Computed values

1. Ni(tmeda) adsorbed on Si-terminated NiSi2(111), tmeda: tetramethylethylenediamine: r2SCAN+rVV10//rev-vdW-DF2 (remark: the same calculation in rev-vdW-DF2 missed its lab check) reaction energy to form it from solid nickel and gaseous CH4, NH3 and H2 4.38 eV
2. monoclinic ZrO2, iron incorporated on the zirconium sublattice (Fe_Zr), charge -1, spin 5/2, about C1 symmetry, nucleus: Zr with 7 O at 2.03 to 2.31 Å, 3.83 Å from the atom with the most spin: PBEsol on HSE06 geometries (remark: not checked against measurements) ⁹¹Zr quadrupole coupling constant CQ -24.6 MHz
3. zero-bias MIM junction of FE Hf0.5Zr0.5O2(001) (Pca2_1) with W(110) on both sides, 8 cation planes thick, ordered alloy, bcc W strained to fit the film, abrupt single-domain model, polarization counted from cubic fluorite, polarized from bottom to top, with one O moved from the film's outermost layer into the electrode at the top interface, one per 79 Å², neutral cell: r2SCAN+rVV10 (remark: not checked against measurements; an unfinished lab check has two electrodes in the wrong order) energy to transfer that O atom into the electrode 3.31 eV
4. YCl2Br → YCl2 + Br (gas phase): B2GP-PLYP-D3(BJ)//ωB97X-D3(BJ) (remark: not checked against measurements) D_0 4.61 eV
5. reaction chain-C6* → CCCCC* + C* on Si-terminated C54-TiSi2(111), chain-C6: a chain of bare carbon atoms: harmonic transition-state theory on rev-vdW-DF2 (remark: this method missed its lab check on barriers; the surface itself rearranges) log10 of the forward rate constant in s⁻¹ at 200 °C 0.0, log10 of the forward rate constant in s⁻¹ at 300 °C 2.4, log10 of the forward rate constant in s⁻¹ at 400 °C 4.1, log10 of the site-normalized backward rate constant in s⁻¹ at unit coverages, 300 °C -0.1
6. 4H-SiC, hydrogen–chlorine complex (H_i–Cl_C), 4H polytype, charge -1, C1 but nearly Cs symmetry, local vibrational mode: the highest of 3, mainly a stretch of Si-H: HSE06 at r2SCAN's lattice ω_harm 2202 cm-1
7. gas-phase reaction HfCl3(NHEt) → HfHCl3 + HN=CHMe: CCSD(T)//PBE0-D3(BJ) (remark: not checked against measurements; the saddle lies below the separated products) HTS − H_reactants at 298 K, single step 169.3 kJ mol⁻¹
8. the gas-phase oxidative addition NiCl2 + Si2H6 → Ni(SiH3)2Cl2: r2SCAN-D4//ωB97X-D3(BJ) (remark: the same calculation in ωB97M-V missed its lab check on activation energies; spin-contaminated; part of the path wasn't followed, so the barrier may be higher) ΔH‡ (298 K, singlet, vs. separated reactants) -8.7 kJ mol⁻¹